Simulation summary

- willemite-II Si3N4 (I-43d): r2SCAN+rVV10 (remark: doubtful: it includes the strain energy of another functional's geometry) structural energy difference relative to the P63/m form 88.44 meV per atom
- gamma-Ge3N4 (Fd-3m): MACE-MPA-0 (machine-learned potential) structural energy difference relative to the P63/m form 130.3 meV per atom